According to r2SCAN ΔSCF on r2SCAN+rVV10 geometries, a C atom (in C6H18N3Zr; bonded to 3 H and N; one of 6 alike) of the adsorbed product of the step Zr(NMe2)4 → Zr(NMe2)3* + NMe2* on clean wurtzite ZnO(10-10) (coverage 0.75 per nm²) (remark: its lab check passed, but had no case like this; the product may have lower forms) has an E_B(C 1s) (adsorbate-free surface E_vac = 0, calibrated to one experimental line) of 291.24 eV.

At the binary-encounter-Bethe (BEB) theory on G0W0 levels//ωB97X-D3(BJ) level, gaseous InCpMe2 (name: (cyclopentadienyl)dimethylindium) (remark: not checked against measurements) shows a 70 eV total electron ionisation (EI) cross-section of 23.9 Å², a 100 eV total electron ionisation (EI) cross-section of 23.1 Å², a 200 eV total electron ionisation (EI) cross-section of 18.3 Å², a 500 eV total electron ionisation (EI) cross-section of 10.8 Å² and a 1000 eV total electron ionisation (EI) cross-section of 6.56 Å².

At the rev-vdW-DF2 level, the Al-terminated Al3Ta(110) slab with one Sc atom substituted for Al in its uppermost atomic plane shows a h_Sc above the clean-surface top atomic plane of 0.48 Å, an off-center displacement of Sc of 0.48 Å, a nearest Sc–Al separation of 2.82 Å, a nearest Sc–Ta separation of 3.07 Å, a Sc Bader charge of 1.15 e and a largest host-lattice atomic displacement u_max of 0.14 Å.

According to HSE06 (relaxed in HSE06), interstitial F in non-crystalline InGaZnO4 (at a site where it rests at charge -1 as a fluoride ion, with F bonded to Zn at 2.01 Å, Zn at 2.10 Å, In at 2.27 Å, Fermi level at the conduction band minimum, against ½F2) (remark: a learned potential made the glass; not checked against measurements; one site in one model; includes a lasting rearrangement of the glass) has a formation energy in charge state -1 of -3.14 eV.

According to harmonic transition-state theory on optB88-vdW//rev-vdW-DF2, the reaction CH3CH2I* → CH3CHI* + H* on Ru(0001) precovered with 1.3 DMPD per nm² (1.59 nm² cell, dmpd: 2,4-dimethylpentadienyl) (remark: the same calculation in rev-vdW-DF2 missed its lab check on clean surfaces' barriers; any barrier to entering the layer is left out; only an estimate, as no saddle converged; further bonds break past the saddle) has a log10 of the reactive uptake coefficient at 300 °C, excluding site blocking by the layer of -0.3.

According to rev-vdW-DF2, CH3* on Al-terminated RuAl(100) precovered by CO* at 11.2 nm⁻² (1.07 nm² cell) (remark: the layer rearranges into a higher form than its reference, and a lower one may exist) has a minimum adsorbate–surface C–Al distance of 2.01 Å and a longest carbon-hydrogen bond length in the adsorbate of 1.10 Å.

At the r2SCAN+rVV10 level, the reaction O-Zr(C5H5)(NMe2)2* → O-ZrH(C5H5)(NMe2)* + MeN=CH2 (β-hydride elimination; following O-H* + ZrCp(NMe2)3 → O-Zr(C5H5)(NMe2)2* + HNMe2; the grafted Zr is bonded to two O of the surface) on hydroxylated monoclinic ZrO2(-111), with 4.5 bridging OH per nm² (1.33 nm² cell) shows a length of the newly formed Zr-H bond in the product of 1.95 Å.

At the DD-PBE0 on HSE06 geometries level, magnesium substituting for hafnium next to an oxygen vacancy in HZO (space group Pc) (polar orthorhombic phase, Hf and Zr in alternate (001) planes, charge +1, spin 1/2, on the O site with 2 Hf and 1 Zr at a mean 2.11 Å, about C1 symmetry) (remark: this charge is never the stable one) shows a spin population summed over all Hf atoms of 0.00 electrons, a spin population summed over all Mg atoms of 0.00 electrons, a spin population summed over all O atoms of 1.03 electrons and a spin population summed over all Zr atoms of -0.03 electrons.

According to detailed balance with unit sticking on RPBE//rev-vdW-DF2, AlHI2 adspecies on the Al termination of NiAl(100) (remark: the same calculation in rev-vdW-DF2 missed its lab check on binding energies) has a common logarithm of the desorption rate coefficient k_des in s⁻¹ at 200 °C of -3.1, a common logarithm of the desorption rate coefficient k_des in s⁻¹ at 300 °C of 0.4 and a common logarithm of the desorption rate coefficient k_des in s⁻¹ at 400 °C of 2.8.

According to DD-RSH-CAM, rhodium substituting for cadmium in cubic cadmium sulfide (space group F-43m) (remark: less sure for a partly filled d or f shell) has a (0/+1) thermodynamic transition level above the valence band edge of 0.42 eV and a (0/+1) thermodynamic transition level below the conduction band edge of 2.26 eV.

At the HSE06-D3(BJ)//r2SCAN+rVV10 level, the etch step (*NH)(*O)SiF2 + HCl(g) → (*NH)SiClF2 + *OH (HCl breaking the Si-O back bond; once the site has reacted with 1 HF) on Si2N2O (amorphous, surface groups per nm²: 1.7 NH2, 3.4 OH, 3.4 NH) (at the Si that starts bonded to F at 1.58, F at 1.60, O at 1.62 and N at 1.68 Å, whose 1.62 Å bond breaks, 1.18 nm² cell) (remark: not checked against measurements; its edge-sharing tetrahedra may be unusually reactive; one patch of a glass that a learned potential made; one site of one small amorphous model; the surface is metastable, as it has a lower form) shows a product energy relative to the separated reactants of 0.07 eV.

At the DFT-LDA level, zinc blende AlN with Li on 2.08% of the cation sites and Ti on 4.17% of the cation sites (stress-free, one quasi-random Al45Ti2LiN48 cell) (remark: not checked against measurements) shows an energy referenced to the wurtzite polymorph of 55.8 meV per formula unit.